Q: What does vdW-DF2 give for Be substituting for Ag in tetragonal AgInSe2 (1 in 8)?
A: The substitution energy E_sub is -0.15 eV.

Q: What does hybrid DFT (HSE06) give for MoNi₂Si₃ (R3m, no. 160)?
A: The D(E) averaged from about 0.4 eV below to about 0.4 eV above EF is 0.322 states/eV per atom.